Calculated properties

We ran RPBE ΔSCF on r²SCAN+rVV10 geometries on a surface W atom (bonded to 10 W, and to 2 C and Ru of the adsorbate; 0.1 Å above the adsorbate-free surface's top heavy atom) beside intact adsorbed Ru(EtCp)2 on clean W(110) (surface coverage 0.88 nm⁻²) (remark: its lab check passed, but had no case like this; partly dissociated, with a bond stretched by over 18%) and found that its W 4f7/2 XPS peak position on a Fermi-referenced binding-energy scale calibrated with one measured line is 31.40 eV and its ΔBE(W 4f7/2) vs. the substrate peak is 0.01 eV.